Calculated properties

UVSe3 (space group Pnma) / r²SCAN / heat of formation: -1.41 eV per atom
Rb<sub>2</sub>ClF<sub>6</sub> (space group I4/mmm) / HSE06 / maximum absolute site-projected moment within F spheres: 0.30 μB / maximum absolute site-projected moment within Cl spheres: 0.24 μB